{"compound": "trigonal molybdenum phosphide", "space_group": "P3m1", "system": "substitutional Br on the P site, 1 in every 18 substituted", "method": "optPBE-vdW", "remark": "doubtful: it includes the strain energy of another functional's geometry", "ΔE_sub [eV]": 3.47}